First-principles data

With r2SCAN + defect scattering theory, we obtain for Ni_Al in CuAl (C2/m) (2d Wyckoff site of Al, cell setting with β = 125°) (remark: not checked against measurements) a residual resistivity in the dilute limit (averaged over directions) of 6.98 μΩ cm per at.%, a residual resistivity in the dilute limit (along a) of 8.37 μΩ cm per at.%, a residual resistivity in the dilute limit (along b) of 6.03 μΩ cm per at.% and a residual resistivity in the dilute limit (along c) of 5.33 μΩ cm per at.%.

Calculations on Al–Cl bond scission of AlCl* to Al* + Cl* over Co(0001) with RPBE//rev-vdW-DF2 (remark: this method puts whole depositions too far uphill) yield a reaction energy (each species adsorbed separately) of 0.92 eV.

Calculations on AlH(CH3)* on RuAl(100) (Al-terminated) with 16.7 O per nm² pre-adsorbed (cell cross-section 1.07 nm^2) with optB88-vdW//rev-vdW-DF2 (remark: the same calculation in rev-vdW-DF2 missed its lab check on clean surfaces; the surface itself rearranges; the layer rearranges into a lower form than its reference; an adsorbed state may be short-lived) yield a formation energy (against Al(s) and CH4(g)) of -2.83 eV.

With HSE06 on r2SCAN geometries, we obtain for a Zn atom (bonded to 4 O at 1.91 to 2.01 Å) in amorphous In-Ga-Zn oxide (In:Ga:Zn = 1:1:4) (defect-free, quenched sample 2) (remark: such values missed their lab check; a learned potential made the glass) a quadrupole coupling C_Q of ⁶⁷Zn of 16.7 MHz.